Simulation summary

Q: What does r2SCAN ΔSCF on HSE06 geometries give for a Zr atom (bonded to 7 O at 1.99 to 2.62 Å; 3.3 Å from the defect's centre; 1.5 Å into the orthorhombic Hf0.5Zr0.5O2 from the interface) at an O vacancy with added N (charge +5; 1.0 Å into the amorphous SiO2 from the interface) in a stack of orthorhombic Hf$_{0.5}$Zr$_{0.5}$O$_2$(100)/amorphous SiO$_2$ stack (remark: atoms' shifts narrowly missed their lab check; one small model of the interface; the alloy is an ordered stand-in; includes a wider rearrangement of the stack; atoms move off their sites; the passivant doesn't stay bonded at the defect; a final state kept from drawing electrons into an empty level)?
A: The XPS binding-energy shift of Zr 3d from the same atom's defect-free value is 1.11 eV.